Calculated properties

formula, symmetry, functional, result
Pt5Ga, "Cmmm, #65", r2SCAN, reflectance (450 nm) 64 %; reflectance (550 nm) 66 %; reflectance (633 nm) 68 %; reflectance (650 nm) 68 %
Nb5Cu, Cmmm, r2SCAN, formation energy 0.1 eV/atom